Calculated properties

compound	symmetry	system	functional	remark	result
zinc-blende AlP	F-43m	B on Al's site, neutral, 1e20 defects/cm³	r2SCAN + T-matrix and Boltzmann transport	this method missed its lab check	lattice contribution to thermal conductivity at 300 K including boundary scattering with Lb = 20 nm 11.6 W/(m·K); lattice contribution to thermal conductivity at 300 K including boundary scattering with Lb = 100 nm 25.0 W/(m·K); lattice contribution to thermal conductivity at 300 K including boundary scattering with Lb = 1000 nm 47.3 W/(m·K)
3C-silicon carbide	-	Ni substitutional on C, charge state +2, Ni relaxed off-center, resembling an interstitial–vacancy pair, free-carrier scattering neglected	PBEsol (partly with r2SCAN force constants) + T-matrix and Boltzmann transport	the same calculation in r2SCAN missed its lab check on dopants that give free carriers; the defect's scattering is probably a little low; may not be converged in the phonon mesh; from a small supercell, whose images affect the defect strongly	phonon thermal conductivity at 300 K and a defect density of 1 × 10¹⁷ cm⁻³ 479 W/(m·K); κL at 300 K with 1 × 10¹⁸ defects/cm³ 453 W/(m·K); 300 K lattice thermal conductivity at a defect density of 1E19 cm-3 334 W/(m·K); 300 K lattice thermal conductivity at a defect density of 1E20 cm-3 157 W/(m·K)
diamond cubic Si	Fd-3m	interstitial B, charge +1, no free-carrier scattering, 1e20 defects/cm³	HSE06 (partly with r2SCAN force constants) + T-matrix and Boltzmann transport	the same calculation in r2SCAN missed its lab check on dopants that give free carriers; from a small supercell, whose images affect the defect strongly	lattice contribution to thermal conductivity at 300 K including boundary scattering with Lb = 20 nm 13.8 W/(m·K); lattice contribution to thermal conductivity at 300 K including boundary scattering with Lb = 100 nm 28.3 W/(m·K); lattice contribution to thermal conductivity at 300 K including boundary scattering with Lb = 1000 nm 54.9 W/(m·K)
wurtzite indium(III) nitride	P6_3mc	Sn substitutional on In, +1 charge state, 1 × 10²⁰ defects per cm³, excluding scattering by free carriers, isotropic average	PBEsol (partly with r2SCAN force constants) + T-matrix and Boltzmann transport	the same calculation in r2SCAN missed its lab check on dopants that give free carriers; the defect's scattering is probably a little low; the host's gap nearly or wholly closes in this functional	lattice contribution to thermal conductivity at 300 K including boundary scattering with Lb = 20 nm 11.4 W/(m·K); lattice contribution to thermal conductivity at 300 K including boundary scattering with Lb = 100 nm 30.1 W/(m·K); lattice contribution to thermal conductivity at 300 K including boundary scattering with Lb = 1000 nm 63.8 W/(m·K)
cubic gallium antimonide	-	Zn substitutional on Ga, [defect] = 1×10²⁰ cm⁻³, q = -1, ignoring scattering from mobile carriers	HSE06 (partly with r2SCAN force constants) + T-matrix and Boltzmann transport	the same calculation in r2SCAN missed its lab check on dopants that give free carriers	lattice thermal conductivity at 300 K with defect scattering from the mass difference only 40.7 W/(m·K)
β-gallium(III) oxide	-	N substitutional on O, threefold (two tetrahedral Ga neighbors) O site, neutral, 1 unpaired electron, 1e20 defects/cm³, axes b < c < a	PBEsol (partly with r2SCAN force constants) + T-matrix and Boltzmann transport	the same calculation in r2SCAN missed its lab check; leaves out scattering by the defect's spin or reorientation	lattice thermal conductivity along the a axis at 300 K 12.5 W/(m·K); phonon thermal conductivity in the b direction at 300 K 20.8 W/(m·K); lattice thermal conductivity perpendicular to the ab plane at 300 K 16.2 W/(m·K)
ZB gallium(III) arsenide	-	Cu substitutional on Ga, [defect] = 1×10²⁰ cm⁻³, q = -2, ignoring scattering from mobile carriers	HSE06 (partly with r2SCAN force constants) + T-matrix and Boltzmann transport	the same calculation in r2SCAN missed its lab check on dopants that give free carriers; the defect's scattering is probably a little low; the change in the bonds probably reaches beyond the atoms calculated	phonon thermal conductivity at 300 K with defect-induced force-constant changes but no mass difference 35.0 W/(m·K)
rhombohedral ZnInGaO4 (indium gallium zinc oxide)	R3m	Mg substitutional on Zn, ordered structure, neutral defects, concentration 1 × 10²⁰ cm⁻³, directionally averaged	HSE06 (partly with r2SCAN force constants) + T-matrix and Boltzmann transport	the same calculation in r2SCAN missed its lab check; the real, disordered material conducts heat much less well	lattice contribution to thermal conductivity at 300 K including boundary scattering with Lb = 20 nm 5.53 W/(m·K); lattice contribution to thermal conductivity at 300 K including boundary scattering with Lb = 100 nm 9.93 W/(m·K); lattice contribution to thermal conductivity at 300 K including boundary scattering with Lb = 1000 nm 17.0 W/(m·K)
cubic boron nitride	-	Sb substitutional on B, N_defect = 1E+20 cm-3, zero defect charge	PBEsol (partly with r2SCAN force constants) + T-matrix and Boltzmann transport	the same calculation in r2SCAN missed its lab check; from a small supercell, whose images affect the defect strongly	lattice contribution to thermal conductivity at 300 K including boundary scattering with Lb = 20 nm 50.1 W/(m·K); lattice contribution to thermal conductivity at 300 K including boundary scattering with Lb = 100 nm 102 W/(m·K); lattice contribution to thermal conductivity at 300 K including boundary scattering with Lb = 1000 nm 150 W/(m·K)
bixbyite In2O3	Ia-3	Sn on In's site, S6-symmetric In site, charge +1, no free-carrier scattering	HSE06 (partly with r2SCAN force constants) + T-matrix and Boltzmann transport	the same calculation in r2SCAN missed its lab check on dopants that give free carriers; the defect's scattering is probably a little low	phonon thermal conductivity at 300 K and a defect density of 1 × 10¹⁷ cm⁻³ 12.8 W/(m·K); κL at 300 K with 1 × 10¹⁸ defects/cm³ 12.8 W/(m·K); 300 K lattice thermal conductivity at a defect density of 1E19 cm-3 12.7 W/(m·K); 300 K lattice thermal conductivity at a defect density of 1E20 cm-3 12.6 W/(m·K); lattice part of the thermal conductivity at 300 K with 1 × 10²¹ defects per cm³ 11.6 W/(m·K)
sapphire (aluminum oxide)	-	Sr substitutional on Al, off-centre Sr configuration, q = -1, n_def = 1 × 10^20 cm^-3, phonon–electron scattering omitted, directional avg.	HSE06 (partly with r2SCAN force constants) + T-matrix and Boltzmann transport	the same calculation in r2SCAN missed its lab check on dopants that give free carriers; the defect's scattering is probably a little low	phonon thermal conductivity at 300 K with defect-induced force-constant changes but no mass difference 30.0 W/(m·K)
zinc-blende InAs	F-43m	F on As's site, charge +2, F relaxed off the site, no free-carrier scattering	PBEsol (partly with r2SCAN force constants) + T-matrix and Boltzmann transport	the same calculation in r2SCAN missed its lab check on dopants that give free carriers; the defect's scattering is probably a little low; the host's gap nearly or wholly closes in this functional; rough, as a distortion around the defect is nearly unstable	phonon thermal conductivity at 300 K and a defect density of 1 × 10¹⁷ cm⁻³ 20.6 W/(m·K); κL at 300 K with 1 × 10¹⁸ defects/cm³ 19.5 W/(m·K); 300 K lattice thermal conductivity at a defect density of 1E19 cm-3 14.4 W/(m·K); 300 K lattice thermal conductivity at a defect density of 1E20 cm-3 7.14 W/(m·K); lattice part of the thermal conductivity at 300 K with 1 × 10²¹ defects per cm³ 2.76 W/(m·K)
B1 magnesia	-	Sn substitutional on Mg, [defect] = 1×10²⁰ cm⁻³, q = +2, ignoring scattering from mobile carriers	PBEsol (partly with r2SCAN force constants) + T-matrix and Boltzmann transport	the same calculation in r2SCAN missed its lab check on dopants that give free carriers; the defect's scattering is probably a little low	phonon thermal conductivity at 300 K with defect-induced force-constant changes but no mass difference 47.3 W/(m·K)
cubic C (carbon)	Fd-3m	vacancy on C's site, q = +2, without phonon-carrier scattering	r2SCAN + T-matrix and Boltzmann transport	this method missed its lab check on dopants that give free carriers; a lower structure may have been missed; this charge state may not be the stable one	phonon thermal conductivity at 300 K and a defect density of 1 × 10¹⁷ cm⁻³ 2330 W/(m·K); κL at 300 K with 1 × 10¹⁸ defects/cm³ 2200 W/(m·K); 300 K lattice thermal conductivity at a defect density of 1E19 cm-3 1530 W/(m·K); 300 K lattice thermal conductivity at a defect density of 1E20 cm-3 639 W/(m·K); lattice part of the thermal conductivity at 300 K with 1 × 10²¹ defects per cm³ 226 W/(m·K)
2H-aluminum nitride	-	As substitutional on N, uncharged defects at 1E20/cm3, mean over crystal directions	r2SCAN + T-matrix and Boltzmann transport	this method missed its lab check	lattice contribution to thermal conductivity at 300 K including boundary scattering with Lb = 20 nm 27.6 W/(m·K); lattice contribution to thermal conductivity at 300 K including boundary scattering with Lb = 100 nm 54.7 W/(m·K); lattice contribution to thermal conductivity at 300 K including boundary scattering with Lb = 1000 nm 85.3 W/(m·K)
hexagonal gallium(III) nitride	-	Sb substitutional on Ga, [defect] = 1×10²⁰ cm⁻³, q = +2, ignoring scattering from mobile carriers	r2SCAN + T-matrix and Boltzmann transport	this method missed its lab check on dopants that give free carriers; the defect's scattering is probably a little low	in-plane (⊥ c) lattice thermal conductivity at 300 K 153 W/(m·K); κL ∥ c at 300 K 146 W/(m·K)